DFT results

* gaseous GeCl2(NH3)⁺, doublet, cation of: amminedichlorogermanium: ωB97X-D3(BJ) Ge–Cl distance (center to ligand) 2.101 Å, Ge-N internuclear distance 2.035 Å, angle between two Ge–Cl bonds 115 °, angle subtended at Ge by Cl and N 100 °
* gaseous GeCl2(OiPr)⁻, singlet, anion of: dichloro(isopropoxo)germanium: ωB97X-D3(BJ) Ge–Cl distance (center to ligand) 2.336 Å, Ge-O internuclear distance 1.824 Å, angle between two Ge–Cl bonds 95 °, angle subtended at Ge by Cl and O 97 °
* gaseous GeCl2(OMe2)⁺, doublet, cation of: dichloro(dimethyl ether)germanium: ωB97X-D3(BJ) Ge–Cl distance (center to ligand) 2.103 Å, Ge-O internuclear distance 1.944 Å, angle between two Ge–Cl bonds 114 °, angle subtended at Ge by Cl and O 102 °
* gaseous GeCl2(OEt)⁻, singlet, anion of: dichloro(ethoxo)germanium: ωB97X-D3(BJ) Ge–Cl distance (center to ligand) 2.335 Å, Ge-O internuclear distance 1.826 Å, angle between two Ge–Cl bonds 96 °, angle subtended at Ge by Cl and O 97 °
* first transition state in the aqueous cleavage of the Ge-Cl bond of Ge(OH)3-Cl by H3PO4, 3 further explicit waters, etchant at 1 mol/L, associative path; at this point: Ge-O forms: B3LYP-D4/C-PCM interatomic distance r(Ge-Cl) for the bond to the departing group 2.178 Å, imag. freq. (abs. value) 48 cm-1, interatomic distance r(Ge-O) for the developing bond 2.663 Å, angle between the forming bond and the leaving-group bond 173 °
* gaseous GeCl3(NEt2)⁺, doublet, cation of: trichloro(diethylamino)germane: ωB97X-D3(BJ) (remark: the ion is at best metastable) Ge–Cl distance (center to ligand) 2.087 Å, Ge-N internuclear distance 1.929 Å, smallest angle subtended at germanium by two bonded chlorine atoms 113 °, θ_max(Cl–Ge–Cl) 114 °, minimum bond angle θ(Cl–Ge–N) 103 °, maximum bond angle θ(Cl-Ge-N) 107 °
* gaseous GeClI, name: chloroiodogermylene: ωB97X-D3(BJ) Ge-Cl internuclear distance 2.173 Å, Ge-I internuclear distance 2.516 Å, angle subtended at Ge by Cl and I 100 °
* saddle point for the gas-phase GeCl₄ + Si₂H₆ → GeHCl₃ + SiH₃SiH₂Cl ligand-exchange reaction, on the singlet surface: ωB97X-D3(BJ) breaking germanium–chlorine bond distance 2.44 Å, Mayer bond order (MBO) of the Ge–Cl bond being broken 0.55, breaking silicon–hydrogen bond distance 1.68 Å, Mayer bond order (MBO) of the Si–H bond being broken 0.42, Ge···H separation in the nascent bond 1.64 Å, forming-bond Ge-H Mayer BO 0.49
* gaseous GeCl2I, name: dichloroiodogermyl radical: ωB97X-D3(BJ) Ge–Cl distance (center to ligand) 2.145 Å, Ge-I internuclear distance 2.488 Å, angle between two Ge–Cl bonds 107 °, minimum bond angle θ(Cl–Ge–I) 109 °, maximum bond angle θ(Cl-Ge-I) 110 °
* gaseous GeCl2Br2⁻, doublet, anion of: dibromodichlorogermane: ωB97X-D3(BJ) Ge–Cl distance (center to ligand) 2.213 Å, Ge–Br distance (center to ligand) 2.513 Å, angle between two Ge–Br bonds 145 °, angle subtended at Ge by Br and Cl 101 °, angle between two Ge–Cl bonds 101 °
* the gas-phase insertion GeCl4 + SiF2 → GeCl3SiClF2: ωB97X-D3(BJ) germanium–chlorine distance across the broken bond in the product 3.58 Å, MBO(Ge···Cl) for the cleaved bond in the product 0.02, product Ge-Si bond length (bond formed by the reaction) 2.36 Å, Mayer bond order of the new Ge-Si bond in the product 0.85, product Si-Cl bond length (bond formed by the reaction) 2.01 Å, Mayer bond order of the new Si-Cl bond in the product 1.28
* second transition state in the aqueous cleavage of the Ge-Cl bond of Ge(OH)3-Cl by OH⁻, 3 further explicit waters, etchant at 1 mol/L, associative path; at this point: H transfer: B3LYP-D4/C-PCM interatomic distance r(Ge-Cl) for the bond to the departing group 2.396 Å, imag. freq. (abs. value) 804 cm-1
* gaseous GeCl2(OH)2, name: dichlorodihydroxygermane: ωB97X-D3(BJ) Ge–Cl distance (center to ligand) 2.126 Å, Ge–O distance (center to ligand) 1.743 Å, angle between two Ge–Cl bonds 108 °, minimum bond angle θ(Cl–Ge–O) 109 °, maximum bond angle θ(Cl-Ge-O) 112 °, angle between two Ge–O bonds 106 °
* gaseous GeCl2I2⁺, doublet, cation of: dichlorodiiodogermane: ωB97X-D3(BJ) Ge–Cl distance (center to ligand) 2.073 Å, Ge–I distance (center to ligand) 2.500 Å, angle between two Ge–Cl bonds 115 °, angle subtended at Ge by Cl and I 114 °, angle between two Ge–I bonds 80 °